Computed values

formula, symmetry, system, theory, result
As4GeVZn2, "I-42m, no. 121", on the lattice of Zn2GeSiAs4, DFT (r2SCAN), average nearest-neighbor distance ⟨dNN⟩ 2.412 angstrom; avg. NN distance at the V site (4 neighbors) 2.397 angstrom
FePt2Zn, "Pmmm, no. 47", spins 120° spiral, DFT (PBEsol), average nearest-neighbor distance ⟨dNN⟩ 2.650 angstrom
BaFeO6Sc2, "R-3, no. 148", +2.25% shear strain between [0001] and [1-100], DFT (PBEsol), average nearest-neighbor distance ⟨dNN⟩ 1.994 angstrom; distance from oxygen to the closest atom in its first coordination shell 1.868 angstrom; distance from oxygen to the furthest atom in its first coordination sphere 2.211 angstrom
S2Se2SnZr, -, "nanosheet, +0.5% biaxial strain in its plane", DFT (r2SCAN), average nearest-neighbor distance ⟨dNN⟩ 2.606 angstrom; thickness t measured between outermost atomic centres 3.182 angstrom; distance from sulfur to the closest atom in its first coordination shell 2.539 angstrom; distance from sulfur to the furthest atom in its first coordination sphere 2.698 angstrom
CdHg4S3Se2, "R3m, no. 160", on the lattice of Pb4CdS3Se2, DFT (r2SCAN), average nearest-neighbor distance ⟨dNN⟩ 2.510 angstrom; avg. NN distance at the Hg site (6 neighbors) 3.120 angstrom
molybdenum mononitride (MoN), "P6_3/mmc, no. 194", +3% shear strain between [0001] and [11-20], DFT (r2SCAN), average nearest-neighbor distance ⟨dNN⟩ 2.129 angstrom; distance from nitrogen to the closest atom in its first coordination shell 2.111 angstrom; distance from nitrogen to the furthest atom in its first coordination sphere 2.241 angstrom
NTi2Zn MAX phase, -, +1.12% shear strain between [0001] and [11-20], DFT (r2SCAN), average nearest-neighbor distance ⟨dNN⟩ 2.249 angstrom; distance from zinc to the closest atom in its first coordination shell 2.787 angstrom; distance from zinc to the furthest atom in its first coordination sphere 3.008 angstrom
AlGa6P6Sb, "R3m, no. 160", on the lattice of Ga6AlAs6Sb, DFT (r2SCAN), average nearest-neighbor distance ⟨dNN⟩ 2.448 angstrom; avg. NN distance at the P site (4 neighbors) 2.463 angstrom
As2S3, P-1, "+1.5% uniaxial strain along [010], other dimensions held", HSE06+D3, average nearest-neighbor distance ⟨dNN⟩ 2.252 angstrom; distance from sulfur to the closest atom in its first coordination shell 2.246 angstrom; distance from sulfur to the furthest atom in its first coordination sphere 2.264 angstrom
Pd2PtTl, "P4/mmm, no. 123", "+1.6% biaxial strain in the (001) plane, other dimensions held", DFT (r2SCAN), average nearest-neighbor distance ⟨dNN⟩ 2.875 angstrom; distance from palladium to the closest atom in its first coordination shell 2.875 angstrom; distance from palladium to the furthest atom in its first coordination sphere 2.954 angstrom
LuOBiS2, P4/nmm, on the lattice of CeOBiS2, rev-vdW-DF2, average nearest-neighbor distance ⟨dNN⟩ 2.472 angstrom; avg. NN distance at the Lu site (4 neighbors) 2.245 angstrom
Heusler LuNi2Sn, "Fm-3m, no. 225", on the lattice of UNi2Sn, DFT (r2SCAN), average nearest-neighbor distance ⟨dNN⟩ 2.781 angstrom; avg. NN distance at the Lu site (8 neighbors) 2.781 angstrom
AgCu4Pd, "F-43m, no. 216", on the lattice of PdCu4In, DFT (r2SCAN), average nearest-neighbor distance ⟨dNN⟩ 2.570 angstrom; avg. NN distance at the Ag site (16 neighbors) 2.883 angstrom
Ge5Si4Sn, "Imm2, no. 44", +6.75% shear strain between [100] and [001], DFT (r2SCAN), average nearest-neighbor distance ⟨dNN⟩ 2.407 angstrom; distance from tin to the closest atom in its first coordination shell 2.518 angstrom; distance from tin to the furthest atom in its first coordination sphere 2.592 angstrom
Mg3Cd4Se7, R3m, on the lattice of Mg3Zn4Se7, DFT (r2SCAN), average nearest-neighbor distance ⟨dNN⟩ 2.496 angstrom; avg. NN distance at the Cd site (4 neighbors) 2.535 angstrom
Al4Co3, "I4/mmm, no. 139", "+1.5% biaxial strain in the (001) plane, other dimensions held", DFT (PBEsol), average nearest-neighbor distance ⟨dNN⟩ 2.448 angstrom; distance from cobalt to the closest atom in its first coordination shell 2.395 angstrom; distance from cobalt to the furthest atom in its first coordination sphere 3.036 angstrom